Compound	Case	Theory	Remark	Result
amorphous multicomponent oxide with In, Ga and Zn cations in a mole ratio of 2:2:1	In atom (bonded to 6 O; to 5 O without the defect; 2.89 Å from the defect) at interstitial H (charge -1; as a hydroxyl; nearest metals Zn at 2.3 Å, Ga at 2.4 Å, Ga at 2.4 Å, In at 2.8 Å and In at 2.9 Å)	r²SCAN	not checked against measurements; a learned potential made the glass; it may ionize in a larger cell; metals trap two of the electrons, and in HSE06 such forms are almost never as stable as charge +1; without the cell's charged background, about 0.2 eV higher per unit of positive charge; with the core hole its sign may differ	ΔE_B(In 1s, initial state) with respect to the pristine-film In average -0.22 eV; initial-state indium 1s core-electron binding energy minus that of the same atom without the defect -0.40 eV
nitrogen substituting for oxygen in amorphous gallium zinc oxide with Ga:Zn = 1:5	O site originally coordinated by four Zn atoms at 1.93, 1.95, 1.95 and 2.02 Å	DD-PBE0	a learned potential made the glass; not checked against measurements, and a related check on crystals missed; one site in one model	energy of the oxygen vacancy filling reaction with half a molecule of N₂ (defect charge 0 unfilled and -1 filled, Fermi level at the conduction band minimum, negative if favoured) -0.64 eV; energy of the oxygen vacancy filling reaction with half a molecule of N₂ (defect charge +2 unfilled and -1 filled, Fermi level at the conduction band minimum, negative if favoured) -3.61 eV
F on O's site in amorphous In-Ga-Zn oxide (In:Ga:Zn = 4:2:3)	at an O site originally bonded to Ga at 1.80 Å, Zn at 1.89 Å, In at 2.14 Å	HSE06 (relaxed in HSE06)	a learned potential made the glass; not checked against measurements; one site in one model; the ion has left its site, so it's more like an interstitial near a neutral vacancy	E_CBM - E(+1/-1) -0.63 eV
Cl on O's site in amorphous In-Ga-Zn oxide (In:Ga:Zn = 1:4:1)	charge -1, as a chloride ion, with two electrons trapped near it, with Cl bonded to Ga at 2.44 Å, Zn at 2.55 Å, Ga at 2.57 Å	r²SCAN	a learned potential made the glass; the ion has left its site, so it's more like an interstitial near a neutral vacancy	highest local vibrational mode frequency of the defect (harmonic, frozen host) 243 cm-1; Bader effective charge of that Cl -0.68 e